Computed values

| Compound | Case | Theory | Remark | Calculated mean energy of the minority-spin impurity band in the gap (above the valence band edge) [eV] | Calculated bottom of the minority-spin impurity band in the gap (above the valence band edge) [eV] | Calculated top of the minority-spin impurity band in the gap (above the valence band edge) [eV] | Filling of the minority-spin impurity band in the gap [%] | Share on O of the minority-spin impurity band in the gap [%] | Share on O's neighbors of the minority-spin impurity band in the gap [%] |
|---|---|---|---|---|---|---|---|---|---|
| P-4m2 phase of GaAlAs₂ in which oxygen substitutes for 6.25% of the arsenic atoms (1.4×10²¹ dopants per cm³) | ordered alloy, periodic array of neutral dopants, at the undoped r2SCAN lattice, site symmetry mm2, no spin-orbit coupling | LAK on r2SCAN geometries | not checked against measurements; another form is close in energy, and other methods may prefer it | 1.74 | 1.29 | 1.89 | 0.0 | 7 | 43 |